Calculated properties

| Formula | Functional | Remark | Energy of a form that breaks surface bonds, relative to the lowest intact form [eV] |
|---|---|---|---|
| cluster of 6 Mo atoms on α-cristobalite SiO2(101) terminated by 2.4 OSi(CH3)3 and 2.4 OH groups per square nanometer | r2SCAN+rVV10 | this method missed its lab check; reactions weren't searched for, so a lower one may exist | -1.94 |
| Ta_5 on TiN(111) with the next N plane completely substituted by O | r2SCAN+rVV10 | an idealized termination; this method missed its lab check; reactions weren't searched for, so a lower one may exist | -4.58 |
| 5-atom Mg nucleus on H-terminated Si(111) (1 H per top Si) | r2SCAN+rVV10 | this method missed its lab check; reactions weren't searched for, so a lower one may exist | -1.96 |